formula & functional & segregation energy per defect [eV] & boundary energy [J/m²] & excess volume [Å] \\
\hline
a Σ19(331) grain boundary in Cu with S in hole 1, in a 2-fold cell & PET-MAD (a learned potential) & -0.869 & 0.412 & 0.774 \\